Computed values

Compound & Space group & System & Functional & Remark & Substitution energy [eV] \\
\hline
trigonal YbMgSn & P31m, No. 157 & In$_{\mathrm{Sn}}$ (next to 3 Mg and 6 Yb), 1 in every 9 substituted & PBEsol & - & 0.67 \\
infinite-layer SrCuO2 & P4/mmm & Au substituting for Cu, 1 in 8 & HSE06 & doubtful: it includes the strain energy of another functional's geometry & 1.13 \\
monoclinic TiSTe & P2/m, No. 10 & I$_{\mathrm{Te}}$, 1 in every 8 substituted & revTPSS & doubtful: it includes the strain energy of another functional's geometry & -0.24 \\
NiWO4 & P2/c & In substituting for Ni, 1 in 4 & r2SCAN & not the ground state & -0.20 \\
tetragonal Ba$_{4}$Rh$_{2}$Ag & I$\bar{4}$2d, No. 122 & Cu$_{\mathrm{Ag}}$, 1 in every 4 substituted & PBEsol & - & 0.57 \\
zinc-blende GaN & F-43m & Sb substituting for Ga, 1 in 16 & HSE06 & doubtful: it includes the strain energy of another functional's geometry & 5.23 \\
monoclinic MgCd$_{2}$Zn$_{4}$S$_{7}$ & Cm, No. 8 & Cl$_{\mathrm{S}}$ (site 6 of 7), 1 in every 14 substituted & r2SCAN & - & 1.30 \\
monoclinic W$_{3}$Si$_{5}$C$_{8}$ & Cm, No. 8 & Al$_{\mathrm{Si}}$ (site 5 of 5), 1 in every 10 substituted & r2SCAN & - & 0.04 \\
orthorhombic SnGe$_{5}$ & Pmm2, No. 25 & P$_{\mathrm{Ge}}$ (site 4 of 7), 1 in every 20 substituted & SevenNet-l3i5 (machine-learned potential) & - & 0.17 \\
tetragonal La$_{5}$Cu$_{2}$Bi & I4/mcm, No. 140 & Sb$_{\mathrm{Bi}}$, 1 in every 4 substituted & optB88-vdW & doubtful: it includes the strain energy of another functional's geometry & -0.48 \\
Ti6PtAu & Pm-3 & Zn substituting for Au, 1 in 4 & PBEsol & - & 1.11 \\
tetragonal K$_{2}$HF & P4/mmm, No. 123 & Ba$_{\mathrm{K}}$ (next to 4 F and 2 H), 1 in every 16 substituted & mBEEF & doubtful: it includes the strain energy of another functional's geometry & 1.15 \\